Computed values

[DFT (r2SCAN)] Ti2MoGe [#123]: plasma energy ħω_p = 3.78 eV, rms band velocity at the Fermi level = 4.64 ×10⁵ m/s, resistivity–mean free path product (ρλ) = 17.3 ×10⁻¹⁶ Ω m², ħω_p,min = 3.47 eV, largest intraband plasma frequency = 4.32 eV, figure of merit ρλ along the optimal transport axis = 14.8 ×10⁻¹⁶ Ω m²